Simulation summary

r²SCAN+rVV10 run on Cs₂Au₃Br [P3̄m1, No. 164], (112̄0) surface finished: E_surf = 0.49 J m-2
r2SCAN run on KLaW₂O₈ [I4̄, No. 82], (123) surface (remark: perhaps lowered by a distortion) finished: E_surf = 0.63 J m-2